1. tantalum nitride (P-62m), Y in solid solution, chemical potentials bounded by the elemental phases or spontaneous vacancy formation, competing compounds not considered: r²SCAN (remark: this method missed its lab check; may not be converged with the cell's size; this route is in doubt) activation energy for Ta-vacancy-mediated diffusion at equilibrium under Ta-rich conditions, referenced to the most stable site 6.73 eV, activation energy for Ta-vacancy-mediated diffusion at equilibrium under N-rich conditions, referenced to the most stable site 4.03 eV
2. tantalum carbide (Fm-3m), Bi in solid solution, chemical potentials bounded by the elemental phases or spontaneous vacancy formation, competing compounds not considered: RPBE on r2SCAN geometries (remark: the same calculation in r2SCAN missed its lab check; this route is in doubt) activation energy for Ta-vacancy-mediated diffusion at equilibrium under Ta-rich conditions, referenced to the most stable site 7.12 eV, activation energy for Ta-vacancy-mediated diffusion at equilibrium under C-rich conditions, referenced to the most stable site 6.70 eV
3. Ta2N (P-31m), dissolved Ca, rich limits set by the pure elements or spontaneous vacancies, ignoring other compounds: PBEsol on r2SCAN geometries (remark: the same calculation in r2SCAN missed its lab check) activation energy for Ta-vacancy-mediated diffusion at equilibrium under Ta-rich conditions, referenced to the most stable site 6.44 eV, activation energy for Ta-vacancy-mediated diffusion at equilibrium under N-rich conditions, referenced to the most stable site 4.86 eV
4. tantalum disilicide (P6222), V in solid solution, chemical potentials bounded by the elemental phases or spontaneous vacancy formation, competing compounds not considered: PBEsol on r2SCAN geometries (remark: the same calculation in r2SCAN missed its lab check; this route is in doubt) activation energy for Ta-vacancy-mediated diffusion at equilibrium under Ta-rich conditions, referenced to the most stable site 8.80 eV, activation energy for Ta-vacancy-mediated diffusion at equilibrium under Si-rich conditions, referenced to the most stable site 7.06 eV